Crystal  Space group  Case  Method  Result
Pb$_{0.933}$Ru$_{0.067}$Te  Fm$\bar{3}$m, No. 225  substitutionally disordered alloy  r2SCAN+rVV10  mixing enthalpy 23.9 meV per atom; regular-solution coefficient of the mixing energy 0.769 eV per shared site; net spin magnetic moment per atom 0.00 Bohr magnetons per atom; mass density 8.22 g/cm3; relative excess volume V^E/V$_{Vegard}$ 0.2 %
LaAu$_3$Ge (0 0 1) surface  Cm, No. 8  terminated by Au over La  r2SCAN  WF 4.18 eV
cubic yttrium oxide  Ia$\bar{3}$, No. 206  oxygen–oxygen defect pair (O$_\text{i}$–O$_\text{i}$)  PBE0  (+2/+1) double donor level above the valence band 0.78 eV; (+1/0) donor level above the valence band 1.27 eV; (0/−2) transition level above the valence band 2.31 eV
Cd$_2$ZnSe$_2$S (1 0 0) surface  Cmc2$_1$, No. 36  terminated by CdSe over ZnS  r2SCAN+rVV10  directionally averaged tensile surface stress 0.6 N/m